1. triclinic C<sub>26</sub>H<sub>10</sub>N<sub>4</sub>S<sub>4</sub> (P-1): r2SCAN+rVV10 shifted to the HSE06 gap linear absorption coefficient (direct transitions, 589 nm) 30 per μm
2. orthorhombic EuCo<sub>2</sub>Ga<sub>3</sub> (Cmcm): r2SCAN+U antiferromagnetic ordering temperature 439 K, lowest magnon propagation speed 3.7 km/s